Task: estimate the r2SCAN+rVV10 result for Mg(C5H5)2/W(110) (clean surface) (adsorbed as the whole molecule, 0.88 per square nanometre) (remark: partly dissociated, with a bond stretched by over 18%).
Answer: adsorbate net charge from Bader analysis -0.84 e